{"compound": "near-interface O vacancy complexed with 2 H atoms for SiO2 on the polar faces of Al0.25Ga0.75N", "system": "1.0 Å inside a-SiO2, from interface 1, the metal face (0001) of Al0.25Ga0.75N against SiO2", "method": "r2SCAN", "remark": "one site in one model; includes a wider rearrangement of the stack; not checked against measurements", "passivation reaction energy (negative if exothermic) exchanging atoms with H2 molecules (Fermi level at mid-gap of Al0.25Ga0.75N) [eV]": -1.06}
{"compound": "Ge on Ga's site with added H near the interface of SiO2 on the polar faces of GaN", "system": "SiO2/GaN interface 1, gallium-polar (0001) orientation of the GaN, 3.2 Å into the GaN", "method": "HISS", "remark": "one site in one model; not checked against measurements", "passivation reaction energy (negative if exothermic) exchanging atoms with H2 molecules (Fermi level at mid-gap of GaN) [eV]": 0.74}
{"compound": "•N≡Ga3 dangling bond with an added H, near the interface of HfO2 on GaN(0001)", "system": "HfO2/GaN interface 2, nitrogen-polar (000-1) orientation of the GaN, 1.2 Å into the GaN", "method": "HISS", "remark": "one site in one model; a lower structure may be missing; not checked against measurements", "passivation reaction energy (negative if exothermic) exchanging atoms with H2 molecules (Fermi level at mid-gap of GaN) [eV]": -1.65}
{"compound": "N on O's site with added H near the interface of amorphous Al2O3 on ZnO(11-20)", "system": "distance from interface 1 into the ZnO: 2.3 Å", "method": "HSE06", "remark": "one site in one model; not checked against measurements", "passivation reaction energy (negative if exothermic) exchanging atoms with H2 molecules (Fermi level at mid-gap of ZnO) [eV]": -1.53}
{"compound": "N on O's site with added H near the interface of amorphous SiO2 on amorphous InGaZnO4", "system": "1.3 Å into the amorphous InGaZnO4 from interface 1", "method": "r2SCAN", "remark": "one site in one model; includes a wider rearrangement of the stack; an unsure charge correction; the passivant doesn't stay bonded at the defect; not checked against measurements", "passivation reaction energy (negative if exothermic) exchanging atoms with H2 molecules (Fermi level at mid-gap of amorphous InGaZnO4) [eV]": -1.77}
{"compound": "V_Ga-H complex near the interface of Si3N4 on polar Al0.25Ga0.75N faces", "system": "in Al0.25Ga0.75N, 3.2 Å from the metal-polar Al0.25Ga0.75N(0001)/Si3N4 interface (no. 1)", "method": "HISS", "remark": "one site in one model; not checked against measurements", "passivation reaction energy (negative if exothermic) exchanging atoms with H2 molecules (Fermi level at mid-gap of Al0.25Ga0.75N) [eV]": -2.77}
{"compound": "substitutional B on the Si sublattice with added H, close to the interface of SiO2 on Si(001) (model 3)", "system": "7.7 angstroms inside the silicon from interface 1", "method": "HSE06", "remark": "one site in one model; not checked against measurements", "passivation reaction energy (negative if exothermic) exchanging atoms with H2 molecules (Fermi level at mid-gap of Si) [eV]": 0.54}
{"compound": "O vacancy with added 2 H near the interface of Hf0.5Zr0.5O2/SiO2 on Si(001)", "system": "d = 0.1 Å into a-Hf0.5Zr0.5O2 from the first SiO2/Hf0.5Zr0.5O2 interface (interface 2)", "method": "HSE06", "remark": "one site in one model; the defect moves or rebonds away from this site; includes a wider rearrangement of the stack; a lower state of another sort isn't counted; a lower structure may be missing; not checked against measurements", "passivation reaction energy (negative if exothermic) exchanging atoms with H2 molecules (Fermi level at mid-gap of Si) [eV]": -0.64}
{"compound": "Si dangling bond (backed by three Si) with added H near the interface of HfO2/SiO2 on Si(001)", "system": "0.6 Å deep in Si, interface 1, top SiO2/Si(001) interface", "method": "HSE06", "remark": "one site in one model; a lower structure may be missing; this method missed its lab check", "passivation reaction energy (negative if exothermic) exchanging atoms with H2 molecules (Fermi level at mid-gap of Si) [eV]": -1.19}
{"compound": "Sn on Ga's site with added H near the interface of amorphous SiO2 on β-Ga2O3(-201)", "system": "distance into β-Ga2O3 from interface 1: 2.6 Å", "method": "HISS", "remark": "one site in one model; not checked against measurements", "passivation reaction energy (negative if exothermic) exchanging atoms with H2 molecules (Fermi level at mid-gap of β-Ga2O3) [eV]": -0.71}
{"compound": "Si vacancy with added 2 H near the interface of SiO2 on the polar faces of 4H-SiC", "system": "0.7 Å from the SiO2/4H-SiC(0001) Si-face interface (interface 1), on the 4H-SiC side", "method": "r2SCAN", "remark": "one site in one model; the defect moves or rebonds away from this site; includes a wider rearrangement of the stack; not checked against measurements", "passivation reaction energy (negative if exothermic) exchanging atoms with H2 molecules (Fermi level at mid-gap of 4H-SiC) [eV]": -2.73}
{"compound": "oxygen vacancy with 2 incorporated hydrogen atoms near the interface of amorphous La2O3 on amorphous HfO2", "system": "d_int = 0.5 Å (in a-HfO2, from interface #1)", "method": "HSE06", "remark": "one site in one model; a lower structure may be missing; includes a wider rearrangement of the stack; not checked against measurements", "passivation reaction energy (negative if exothermic) exchanging atoms with H2 molecules (Fermi level at mid-gap of amorphous La2O3) [eV]": -1.01}
{"compound": "Si vacancy with added 4 H near the interface of HfO2/SiO2 on Si0.75Ge0.25(001) strained to Si", "system": "3.1 Å deep in Si0.75Ge0.25, from interface 1 at its top (001) face bordering SiO2", "method": "r2SCAN", "remark": "one site in one model; the defect moves or rebonds away from this site; not checked against measurements", "passivation reaction energy (negative if exothermic) exchanging atoms with H2 molecules (Fermi level at mid-gap of Si0.75Ge0.25) [eV]": -2.86}
{"compound": "platinum substituting for silicon with added hydrogen close to the interface between Si3N4 and Si(001)", "system": "3.9 angstroms inside the silicon from interface 1", "method": "HISS", "remark": "one site in one model; not checked against measurements", "passivation reaction energy (negative if exothermic) exchanging atoms with H2 molecules (Fermi level at mid-gap of Si) [eV]": 0.17}